Simulation summary

r2SCAN+rVV10 run on PuO5N (Imm2) finished: mean Bader charge (Pu) = 2.51 e, mean Bader charge (N) = 0.94 e, mean Bader charge (O) = -0.69 e
DFT (r2SCAN) run on Al2CuNi5 (I4/mmm) finished: mean Bader charge (Ni) = -0.71 e, mean Bader charge (Cu) = -0.45 e, mean Bader charge (Al) = 2.01 e
DFT (r2SCAN) run on Cu6LuO8Br (Fm-3m) finished: mean Bader charge (Lu) = 2.24 e, mean Bader charge (Cu) = 1.20 e, mean Bader charge (Br) = -0.70 e, mean Bader charge (O) = -1.09 e
DFT (r2SCAN) run on ordered RhSn0.5Ge0.5 (Pmmn) finished: mean Bader charge (Rh) = -0.57 e, mean Bader charge (Sn) = 0.68 e, mean Bader charge (Ge) = 0.46 e
r2SCAN+rVV10 run on C10H6N4O4 (P21/c) finished: mean Bader charge (C) = 0.29 e, mean Bader charge (H) = 0.13 e, mean Bader charge (O) = -0.49 e, mean Bader charge (N) = -0.43 e
DFT (r2SCAN) run on Al2Cu2PtPdTi2 (P-4m2) finished: mean Bader charge (Ti) = 1.47 e, mean Bader charge (Pd) = -2.05 e, mean Bader charge (Pt) = -2.62 e, mean Bader charge (Cu) = -0.70 e, mean Bader charge (Al) = 1.57 e
r2SCAN+rVV10 run on C4H7ONICl (P-1) finished: mean Bader charge (C) = 0.52 e, mean Bader charge (H) = 0.07 e, mean Bader charge (O) = -1.19 e, mean Bader charge (N) = -1.29 e, mean Bader charge (I) = 0.40 e, mean Bader charge (Cl) = -0.49 e
r2SCAN+rVV10 run on Ga2Sr5As6 (Pbam) finished: mean Bader charge (Sr) = 1.41 e, mean Bader charge (Ga) = 0.50 e, mean Bader charge (As) = -1.34 e